DFT results

Within DD-r2SCANH with spin-orbit coupling, Cu1 Ga1 Te4 Zn2 [I-42m] is found to have a calculated band gap of 1.56 eV.

Within RPBE, the (103) surface of HfTi2N3 [Immm] is found to have an O adsorption energy (RPBE) of -0.892 eV.